Calculated properties

Crystal	Space group	Method	max ν_NQR(⁴⁵Sc) [MHz]
tetragonal lanthanum scandium silicide LaScSi	#139	r2SCAN+rVV10	2.28